Computed values

crystal, space group, case, measured, theory, remark, calculated band gap [eV]
ordered Hg0.5Zn0.5Se, I-42d, -, -, r2SCAN+SOC, -, 0.3
ordered Na0.5Li1.5MnBr2Cl2, Pm, -, -, r2SCANh, -, 4.3
CaMg5Y4(110) slab, P4/mmm, film 10.7 angstroms in thickness, -, HSE, -, 0.0
Pb7S2Se2Te3, P-1, -, -, HSE, -, 0.8
Ti4CO5, C2/m, -, -, PBEsol+DMFT, -, 0.0
vacancy-ordered double perovskite Rb2PdBr6(110) slab, Fm-3m, film 10.9 angstroms in thickness, -, HSE, -, 1.7
PdSn, Pnma, "(110) surface, 6.6 Å film", "bulk PdSn (B31, Pnma): band gap 0 eV (a metal, no gap)", HSE, -, 0.0
Mn2Fe4CoNi5, Pmm2, -, -, HSE, -, 0.0
W2SnS5Te, Cm, -, -, HSE, -, 0.8
CoPt2Ni4, -, "(100) film, about 8 Å thick (on the ordered crystal's own axes), with Fe for the outermost Pt", -, GGA-PBEsol, -, 0.0
TiPtPd2, P4/mmm, -, -, HISS, -, 0.0
La5YIn6(010) slab, Immm, film 7.7 angstroms in thickness, -, r²SCAN, -, 0.0
Mg3RhAg2, P-3m1, -, -, r2SCAN+D3(BJ)-ATM, -, 0.0
GeAs2Te4, Cm, -, -, TPSS, doubtful: so small a gap may close between the k-points, 0.0
CsAuF6, R-3, "(11-20) surface, 4.0 Å film", -, HISS, -, 5.5
CsH(10-10) slab, P6_3/mmc, film 18.6 angstroms in thickness, CsH (Fm-3m): band gap 4.4 eV (at zero pressure), DFT-LDA, -, 1.3